compound  case  method  remark  activation energy for reaction out of the adsorbed state from the Arrhenius equation at 400 °C [eV]  log10 of the rate constant from the adsorbed state in s⁻¹ at 400 °C  log10(k_−1/s⁻¹) for the reverse step at 400 °C  log10 γ (γ = reaction probability per collision) at 400 °C
amorphous SiO2 film surface with an areal OH density of 4.1/nm²  reaction [CH3O3S]* + MoO2Cl2 → Cl* + [CH3O3S]MoO2Cl at a full inhibitor layer of methanesulfonic acid (bound by MeSO3H + OH* → CH3SO3* + H2O; 3.4 per nm²), 1.45 nm² slab cell, gas phase at 10 Pa  transition-state theory on HSE06-D3(BJ)//r2SCAN+rVV10  not checked against measurements; an unconfirmed saddle; one patch of a glass that a learned potential made; the slab has a lower form; with estimated vibrations  1.68  -0.2  5.2  -12.4